First-principles data

hexagonal F$_2$KNa (P6$_3$/mmc, no. 194) / r2SCAN+rVV10 / net spin moment: 0.00 μB/atom